First-principles data

[r2SCAN + spin-orbit coupling] alpha-sodium cobalt oxide: SOC-induced valence-band spin splitting = 0.00 meV, coefficient α of the SOC-induced valence-band spin splitting = 0.00 eV Å, conduction band spin-splitting energy = 0.00 meV, spin-splitting strength α in the conduction band = 0.00 eV Å
[r2SCAN + spin-orbit coupling] monoclinic C11H8Br3HgN3O [C2/m, no. 12]: SOC-induced valence-band spin splitting = 0.00 meV, coefficient α of the SOC-induced valence-band spin splitting = 0.00 eV Å, conduction band spin-splitting energy = 0.00 meV, spin-splitting strength α in the conduction band = 0.00 eV Å
[r2SCAN + spin-orbit coupling] orthorhombic K2SnAs2 (potassium tin arsenide) [Ibam, no. 72]: SOC-induced valence-band spin splitting = 0.00 meV, coefficient α of the SOC-induced valence-band spin splitting = 0.00 eV Å, conduction band spin-splitting energy = 0.00 meV, spin-splitting strength α in the conduction band = 0.00 eV Å
[r2SCAN + spin-orbit coupling] rhombohedral Rb2LiRhF6 (rubidium lithium rhodium fluoride) [R-3m, no. 166]: SOC-induced valence-band spin splitting = 0.00 meV, coefficient α of the SOC-induced valence-band spin splitting = 0.00 eV Å, conduction band spin-splitting energy = 0.00 meV, spin-splitting strength α in the conduction band = 0.00 eV Å
[r2SCAN + spin-orbit coupling] orthorhombic Pb3O2I2 [Pnma, no. 62]: SOC-induced valence-band spin splitting = 0.00 meV, coefficient α of the SOC-induced valence-band spin splitting = 0.00 eV Å, conduction band spin-splitting energy = 0.00 meV, spin-splitting strength α in the conduction band = 0.00 eV Å
[r2SCAN + spin-orbit coupling] triclinic C10H12O4 [P-1, no. 2]: SOC-induced valence-band spin splitting = 0.00 meV, coefficient α of the SOC-induced valence-band spin splitting = 0.00 eV Å, conduction band spin-splitting energy = 0.00 meV, spin-splitting strength α in the conduction band = 0.00 eV Å
[r2SCAN + spin-orbit coupling] monoclinic CsBiBeS3 (cesium bismuth beryllium sulfide) [P2_1/m, no. 11]: SOC-induced valence-band spin splitting = 0.00 meV, coefficient α of the SOC-induced valence-band spin splitting = 0.00 eV Å, conduction band spin-splitting energy = 0.00 meV, spin-splitting strength α in the conduction band = 0.00 eV Å
[r2SCAN + spin-orbit coupling] triclinic C26H34N2O4 [P-1, no. 2]: SOC-induced valence-band spin splitting = 0.00 meV, coefficient α of the SOC-induced valence-band spin splitting = 0.00 eV Å, conduction band spin-splitting energy = 0.00 meV, spin-splitting strength α in the conduction band = 0.00 eV Å
[r2SCAN + spin-orbit coupling] monoclinic PbSn(AsO4)2 [C2/m, no. 12]: SOC-induced valence-band spin splitting = 0.00 meV, coefficient α of the SOC-induced valence-band spin splitting = 0.00 eV Å, conduction band spin-splitting energy = 0.00 meV, spin-splitting strength α in the conduction band = 0.00 eV Å
[r2SCAN + spin-orbit coupling] orthorhombic CaAl2Te4 (calcium aluminum telluride) [Cccm, no. 66]: SOC-induced valence-band spin splitting = 0.00 meV, coefficient α of the SOC-induced valence-band spin splitting = 0.00 eV Å, conduction band spin-splitting energy = 0.00 meV, spin-splitting strength α in the conduction band = 0.00 eV Å
[r2SCAN + spin-orbit coupling] rhombohedral SrMgSbBr [R-3m, no. 166]: SOC-induced valence-band spin splitting = 0.00 meV, coefficient α of the SOC-induced valence-band spin splitting = 0.00 eV Å, conduction band spin-splitting energy = 0.00 meV, spin-splitting strength α in the conduction band = 0.00 eV Å
[r2SCAN + spin-orbit coupling] monoclinic K2TiHF7 [P2_1/m, no. 11]: SOC-induced valence-band spin splitting = 0.00 meV, coefficient α of the SOC-induced valence-band spin splitting = 0.00 eV Å, conduction band spin-splitting energy = 0.00 meV, spin-splitting strength α in the conduction band = 0.00 eV Å
[r2SCAN + spin-orbit coupling] triclinic LiInNb3Cl9 (lithium indium niobium chloride) [P-1, no. 2]: SOC-induced valence-band spin splitting = 0.00 meV, coefficient α of the SOC-induced valence-band spin splitting = 0.00 eV Å, conduction band spin-splitting energy = 0.00 meV, spin-splitting strength α in the conduction band = 0.00 eV Å
[r2SCAN + spin-orbit coupling] monoclinic C10H6N2O6Re2 [P2_1/m, no. 11]: SOC-induced valence-band spin splitting = 0.00 meV, coefficient α of the SOC-induced valence-band spin splitting = 0.00 eV Å, conduction band spin-splitting energy = 0.00 meV, spin-splitting strength α in the conduction band = 0.00 eV Å
[r2SCAN + spin-orbit coupling] ZnCl2 [P21/c]: SOC-induced valence-band spin splitting = 0.00 meV, coefficient α of the SOC-induced valence-band spin splitting = 0.00 eV Å, conduction band spin-splitting energy = 0.00 meV, spin-splitting strength α in the conduction band = 0.00 eV Å
[r2SCAN + spin-orbit coupling] monoclinic PdF4 (palladium tetrafluoride) [P2/c, no. 13]: SOC-induced valence-band spin splitting = 0.00 meV, coefficient α of the SOC-induced valence-band spin splitting = 0.00 eV Å, conduction band spin-splitting energy = 0.00 meV, spin-splitting strength α in the conduction band = 0.00 eV Å
[r2SCAN + spin-orbit coupling] trigonal Hg3HfTe2F6 [P-3m1, no. 164]: SOC-induced valence-band spin splitting = 0.00 meV, coefficient α of the SOC-induced valence-band spin splitting = 0.00 eV Å, conduction band spin-splitting energy = 0.00 meV, spin-splitting strength α in the conduction band = 0.00 eV Å
[r2SCAN + spin-orbit coupling] triclinic C8H9NOS [P-1, no. 2]: SOC-induced valence-band spin splitting = 0.00 meV, coefficient α of the SOC-induced valence-band spin splitting = 0.00 eV Å, conduction band spin-splitting energy = 0.00 meV, spin-splitting strength α in the conduction band = 0.00 eV Å
[r2SCAN + spin-orbit coupling] verneite (Na2Ca3Al2F14): SOC-induced valence-band spin splitting = 4 meV, conduction band spin-splitting energy = 0.00 meV
[r2SCAN + spin-orbit coupling] NH4Li(NH3)4PNH2S3·NH3 [P-1]: SOC-induced valence-band spin splitting = 0.00 meV, coefficient α of the SOC-induced valence-band spin splitting = 0.00 eV Å, conduction band spin-splitting energy = 0.00 meV, spin-splitting strength α in the conduction band = 0.00 eV Å
[r2SCAN + spin-orbit coupling] trigonal AgMgBr3 (silver magnesium bromide) [P-31m, no. 162]: SOC-induced valence-band spin splitting = 0.00 meV, coefficient α of the SOC-induced valence-band spin splitting = 0.00 eV Å, conduction band spin-splitting energy = 0.00 meV, spin-splitting strength α in the conduction band = 0.00 eV Å
[r2SCAN + spin-orbit coupling] orthorhombic Ca5Ge2As6 [Pbam, no. 55]: SOC-induced valence-band spin splitting = 0.00 meV, coefficient α of the SOC-induced valence-band spin splitting = 0.00 eV Å, conduction band spin-splitting energy = 0.00 meV, spin-splitting strength α in the conduction band = 0.00 eV Å
[r2SCAN + spin-orbit coupling] AgAlSnTe4 [I-4]: SOC-induced valence-band spin splitting = 0.00 meV, coefficient α of the SOC-induced valence-band spin splitting = 0.12 eV Å, conduction band spin-splitting energy = 0.00 meV, spin-splitting strength α in the conduction band = 0.13 eV Å
[r2SCAN + spin-orbit coupling] monoclinic C8H12CdN10O2 [Cc, no. 9]: SOC-induced valence-band spin splitting = 0.00 meV, conduction band spin-splitting energy = 0.00 meV